DFT results

Within rev-vdW-DF2, the reaction SiH3N(CH3)2* → N(CH3)2* + SiH3* on Si-terminated MnP-type RhSi(011) (axes b < a < c) precovered with 12.6 Si per nm² (1.58 nm² cell) (remark: the surface itself rearranges; the search may have missed a lower arrangement of the layer; DFT didn't follow the whole path) is found to have a N-Si distance in the transition state (breaking bond) of 2.55 Å, a magnitude of the transition state's imaginary frequency (rigid slab) of 91 cm-1, a net Bader charge on the adsorbate in the transition state of -0.52 e and a zero-point correction to the forward barrier of -0.05 eV. the reaction SiN(CH3)2* → N(CH3)2* + Si* on Mo/Si-terminated tetragonal MoSi2(110) was studied in rev-vdW-DF2, where its N-Si distance in the transition state (breaking bond) equals 2.75 Å, its magnitude of the transition state's imaginary frequency (rigid slab) equals 80 cm-1, its net Bader charge on the adsorbate in the transition state equals -0.15 e and its zero-point correction to the forward barrier equals -0.06 eV.